DFT results

[HSE06 hybrid DFT] monoclinic yttrium indium aluminum nitride YInAlN3 (space group P21, no. 4), neutral Al_{Y}, pure-element reservoirs, 36-atom supercell: formation enthalpy = 1.4 eV
[DFT (PBEsol)] monoclinic ordered Ta0.5Nb0.5CrB2 (space group Cm, no. 8): cell volume per atom = 10 Å³/atom
[HSE06 hybrid DFT] BeZn3S2Se2 (space group R3m), (11-20) surface, 7.6 Å film: E_vac − E_VBM = 6.6 eV
[EAM (force field)] orthorhombic TiAg4 intermetallic (space group Immm, no. 71): modulus of rigidity (Hill average) = 30.20 GPa, E_Hill = 82.35 GPa, Poisson's ratio from the Hill-averaged bulk and shear moduli = 0.363, speed of sound (longitudinal, polycrystalline) = 3.913 km/s, transverse sound velocity vt of the polycrystalline aggregate = 1.813 km/s, Debye temperature ΘD from the average sound velocity = 234.9 K
[HSE06 hybrid DFT] tetragonal IrCo8 intermetallic (space group I4/mmm, no. 139), (001) surface, film thickness 3.5 Å (remark: doubtful: it includes the strain energy of another functional's geometry): γ_surf = 2.0 J m⁻²
[r2SCAN meta-GGA] monoclinic TlAsSe3 (space group P21, no. 4), neutral v_{As}, simulation box of 40 atoms: mean outward relaxation of the nearest neighbours around the defect = -0.688 Å, displacement d_max of the most displaced host atom = 2.166 Å
[r2SCAN+D3(BJ)] trigonal ZrSnS3Se (space group P3m1, no. 156), Pb_{Sn} (site 1 of 2), site fraction 1/6: unit cell dimension a = 3.706 Å, unit-cell parameter c = 24.01 Å, average nearest-neighbor distance at the 6-coordinate dopant site = 2.665 Å, volume change per atom = 0.585 %
[r2SCAN+rVV10] SnTeS4, Bi_{Sn} in a sheet, site fraction 1/12 (remark: doubtful: it includes the strain energy of another functional's geometry): energy of substitution = 1.1 eV
[HSE06 hybrid DFT] rhombohedral Sr2AuAl intermetallic (space group R3m, no. 160), neutral v_{Sr} (site 2 of 2), simulation box of 52 atoms: electronic DOS in a window of about ±0.4 eV centered on the Fermi energy = 0.684 states/eV per atom
[r2SCAN meta-GGA] ordered SnTe0.25S1.75, neutral v_{Sn} (next to 6 S) in a sheet, pure-element reservoirs, 36-atom supercell: formation enthalpy = 4.1 eV
[r2SCAN+rVV10] GaSi3C3N (space group Pm), neutral C vacancy (site 3 of 3), 32-atom cell, from the pure elements (remark: doubtful: it includes the strain energy of another functional's geometry): formation enthalpy = 5.3 eV
[HSE06 hybrid DFT] AgCu2Al (space group Pmmn), (100) surface, 6.4 Å film: E_vac − EF = 4.7 eV